crystal	symmetry	theory	result
tetragonal K$_{2}$BaNb$_{2}$O$_{7}$	I4/mmm	r2SCAN	formation enthalpy -2.9 eV per atom
SrMgC	Pnma	r2SCAN+rVV10	cell volume per atom 20 Å3/atom